Calculated properties

Task: estimate the PBEsol result for BaCaAg2As2 [P-3m1] (+1.5% uniaxial strain along [11-20], other dimensions held).
Answer: strain energy 1.983 meV atom⁻¹ and stress along the uniaxial loading direction (positive for tension) 1.901 GPa

Task: estimate the GFN1-xTB (tight binding) result for B$_{2}$PAs [No. 156] (+2.4% biaxial strain in (0001), no Poisson relaxation).
Answer: strain energy 18.02 meV atom⁻¹ and mean in-plane stress σ$_{∥}$ (positive = tensile) 9.087 GPa

Q: What does PET-MAD-S 1.6 (machine-learned potential) give for Cs$_{2}$LiRhF$_{6}$ [No. 164] (+2% axial strain along [11$\bar{2}$0] at fixed cross-section)?
A: The strain energy is 0.959 meV atom⁻¹ and the stress along the uniaxial loading direction (positive for tension) is 0.874 GPa.

Q: What does r2SCAN give for Cd$_{2}$Hg$_{4}$S$_{3}$Se$_{3}$ [No. 156] ((0001)-plane biaxial strain: +2.4%)?
A: The strain energy is 8.276 meV atom⁻¹ and the mean in-plane stress σ$_{∥}$ (positive = tensile) is 2.027 GPa.

Task: estimate the PET-OMat-S (machine-learned potential) result for MoNi$_{7}$ [No. 187] ((0001)-plane biaxial strain: +1%).
Answer: strain energy 2.715 meV atom⁻¹ and mean in-plane stress σ$_{∥}$ (positive = tensile) 3.784 GPa

Q: What does r2SCAN give for Na$_{2}$BePbP$_{2}$ [No. 156] ((0001)-plane biaxial strain: -2%)?
A: The strain energy is 7.959 meV atom⁻¹ and the mean in-plane stress σ$_{∥}$ (positive = tensile) is -2.989 GPa.

Q: What does r2SCAN give for Mn$_{5}$Si$_{3}$ [No. 193] ((0001)-plane biaxial strain: -1%)?
A: The strain energy is 4.054 meV atom⁻¹ and the mean in-plane stress σ$_{∥}$ (positive = tensile) is -5.627 GPa.

Q: What does PBEsol give for MgIn$_{2}$HfO$_{6}$ [No. 148] (uniaxial strain ε = -1% along [1$\bar{1}$00])?
A: The strain energy is 0.853 meV atom⁻¹ and the stress along the uniaxial loading direction (positive for tension) is -2.042 GPa.